With r2SCAN with HSE06 band edges, we obtain for antisite hafnium on the barium sublattice in BaHf₂O₅ (C2/m) (Wyckoff position 4i (0.15, 0, 0.5)) (remark: further charges may be stable) a N_unpaired (q = +2) of 0.00 and a N_unpaired (q = +1) of 1.